crystal & case & method & remark & result \\
\hline
near-interfacial V_O defect with one F atom added, a-HfO$_{2}$ on a-InGa$_{3}$Zn$_{2}$O$_{8}$ & 6.3 Å into the amorphous InGa3Zn2O8 from interface 1 & HISS & one site in one model; a nearby site is lower; a lower state of another sort isn't counted; a lower structure may be missing; includes a wider rearrangement of the stack; not checked against measurements & binding energy (positive if bound) relative to a free F atom (Fermi level at the VBM of amorphous InGa3Zn2O8) 3.60 eV; binding energy (positive if bound) relative to a free F atom (Fermi level at mid-gap of amorphous InGa3Zn2O8) 5.51 eV \\
near-interfacial V_O defect with one F atom added, a-HfO$_{2}$ on a-In$_{2}$O$_{3}$ & 0.6 Å into the amorphous In2O3 from interface 1 & r²SCAN & one site in one model; a lower structure may be missing; not checked against measurements & binding energy (positive if bound) relative to a free F atom (Fermi level at the VBM of amorphous In2O3) 3.71 eV; binding energy (positive if bound) relative to a free F atom (Fermi level at mid-gap of amorphous In2O3) 4.27 eV; binding energy (positive if bound) relative to a free F atom (Fermi level at the CBM of amorphous In2O3) 4.83 eV \\
Si₂N dangling-bond center near the Si(001)–Si$_{4}$O$_{5}$N$_{2}$ interface after F addition & 3.7 Å into the amorphous Si4O5N2 from interface 2 & HISS & one site in one model; the site was built around H, so may be tight; a lower structure may be missing; not checked against measurements & binding energy (positive if bound) relative to a free F atom (charge 0 before and after) 2.73 eV; binding energy (positive if bound) relative to a free F atom (Fermi level at the VBM of Si) 2.73 eV; binding energy (positive if bound) relative to a free F atom (Fermi level at mid-gap of Si) 2.29 eV; binding energy (positive if bound) relative to a free F atom (Fermi level at the CBM of Si) 1.58 eV \\
N_O with an additional F near the a-SiO$_{2}$/a-InGaZnO$_{4}$ interface, model 2 & 6.4 Å into the amorphous InGaZnO4 from interface 1 & HSE06 & one site in one model; includes a wider rearrangement of the stack; not checked against measurements & binding energy (positive if bound) relative to a free F atom (charge +2 before and after) 2.91 eV; binding energy (positive if bound) relative to a free F atom (charge 0 before and after) 2.98 eV \\
an As dangling bond (backed by two Ga and one In) with added F near the interface of Al2O3 on In0.5Ga0.5As(110) & 1.0 Å into the In0.5Ga0.5As from interface 2, the lower (110) face of In0.5Ga0.5As against Al2O3 & HISS & one site in one model; the site was built around H, so may be tight; a lower structure may be missing; the passivant doesn't stay bonded at the defect; the defect moves or rebonds away from this site; its depth differs with its charge; not checked against measurements & binding energy (positive if bound) relative to a free F atom (charge -1 before and after) 3.03 eV \\
near-interfacial V_O defect with one F atom added, a-Al$_{2}$O$_{3}$ on a-In$_{3}$GaZn$_{2}$O$_{8}$ & 6.7 Å into the amorphous In3GaZn2O8 from interface 2 & r²SCAN & one site in one model; the defect moves or rebonds away from this site; a lower structure may be missing; not checked against measurements & binding energy (positive if bound) relative to a free F atom (Fermi level at the VBM of amorphous In3GaZn2O8) 2.41 eV; binding energy (positive if bound) relative to a free F atom (Fermi level at mid-gap of amorphous In3GaZn2O8) 3.00 eV; binding energy (positive if bound) relative to a free F atom (Fermi level at the CBM of amorphous In3GaZn2O8) 3.59 eV \\
Al substituting for Ga, with F added, near the a-Al$_{2}$O$_{3}$/a-InGaZnO$_{4}$ interface & 0.4 Å into the amorphous InGaZnO4 from interface 1 & HSE06 & one site in one model; includes a wider rearrangement of the stack; not checked against measurements & binding energy (positive if bound) relative to a free F atom (charge 0 before and after) 1.86 eV; binding energy (positive if bound) relative to a free F atom (Fermi level at the VBM of amorphous InGaZnO4) 6.12 eV; binding energy (positive if bound) relative to a free F atom (Fermi level at mid-gap of amorphous InGaZnO4) 3.49 eV; binding energy (positive if bound) relative to a free F atom (Fermi level at the CBM of amorphous InGaZnO4) 3.59 eV \\
carbon dangling bond (three silicon neighbors) with added fluorine near the interface between Al$_{2}$O$_{3}$ and the (0001) face of 4H-SiC & 1.0 Å into the 4H-SiC from interface 2, the C face, (000-1), of 4H-SiC against Al2O3 & HISS & one site in one model; the site was built around H, so may be tight; a lower structure may be missing; the passivant doesn't stay bonded at the defect; the defect moves or rebonds away from this site; not checked against measurements & binding energy (positive if bound) relative to a free F atom (charge -1 before and after) 4.86 eV \\